Simulation summary

We ran r²SCAN+D3(BJ) on Sn2PtS6 [C2/m] (remark: doubtful) and found that its harmonic mean of the directional hole effective masses is 0.845 m₀.
When a nanosheet of ZrPt2Se5Te [Cm] (thickness of 3 layers) is calculated with optB88-vdW, the harmonic mean of the directional hole effective masses is 0.811 m₀.
When a nanosheet of In2AlGaS3Se is calculated with DFT (LDA) (remark: doubtful), the harmonic mean of the directional hole effective masses is 3.288 m₀.
When InAl3P2Sb2 [C2] is calculated with MS2, the harmonic mean of the directional hole effective masses is 0.289 m₀.
We ran DFT (r2SCAN) on In4AsP3S8Se8 [C2] and found that its harmonic mean of the directional hole effective masses is 0.775 m₀ and its ΔE_mix vs. C2 InPS2Se2 and C2 InAsS2Se2 is 0.433 meV atom⁻¹.
When ordered MoS0.75Te1.25 [Cm] is calculated with r²SCAN+rVV10, the harmonic mean of the directional hole effective masses is 1.276 m₀.
We ran DFT (r2SCAN) on Cd3Zn3Te2S2Se2 [Cm] and found that its harmonic mean of the directional hole effective masses is 0.285 m₀ and its ΔE_mix vs. Cm Cd3Zn3S4Se2 and Cm Cd3Zn3Te4Se2 is 21.41 meV atom⁻¹.
When Rb4Li4SeSTe2 [I4mm] is calculated with DFT (r2SCAN) (remark: doubtful), the harmonic mean of the directional hole effective masses is 0.931 m₀.
We ran BLYP on YSbS3 [P21/m] and found that its harmonic mean of the directional hole effective masses is 0.765 m₀.
We ran DFT (r2SCAN) on CsInBr3 [P-1] (remark: doubtful) and found that its harmonic mean of the directional hole effective masses is 2.015 m₀.
When RbSrCl2Br [P4/mbm] is calculated with MVS (remark: doubtful), the harmonic mean of the directional hole effective masses is 2.315 m₀.
We ran MGGAC on Al3AsSb2 [P63mc] and found that its harmonic mean of the directional hole effective masses is 0.326 m₀.